Calculated properties

trigonal ordered Mg₀.₁₂₅Hg₀.₈₇₅O (P3m1, no. 156) by SevenNet-0 (machine-learned potential) (remark: without LO-TO splitting) -> highest phonon wavenumber at q = 0 (without LO–TO splitting) 509 1/cm